formula  theory  remark  result
amorphous Zr$_{0.5}$Ti$_{0.42}$La$_{0.08}$O$_{1.96}$  r2SCAN  a learned potential made the glass  ε$_{s}$ 26.1
amorphous Fe62B20Mo10W8  r2SCAN  a learned potential made the glass  dens. 8.987 g/cm3; mean coordination number 12.2; average nearest-neighbor bond length 2.532 Å; energy of formation 0.102 eV/atom
amorphous La$_{0.51}$Ti$_{0.35}$Lu$_{0.14}$O$_{1.68}$  r2SCAN with HSE06's shift  a learned potential made the glass  calculated Tauc gap 4.57 eV; real part of the refractive index at 633 nm 2.107
amorphous Al$_{0.54}$Mg$_{0.36}$Si$_{0.1}$O$_{1.37}$  HSE06  a learned potential made the glass  calculated bandgap with tail states 4.79 eV